Calculated properties

Compound  Space group  Theory  Minimum Te–O interatomic distance [Å]  Minimum Ag–O interatomic distance [Å]  Minimum Sr–O interatomic distance [Å]
Ag2SrTeO6  P2_1/c, #14  DFT-r2SCAN  1.89  2.21  2.37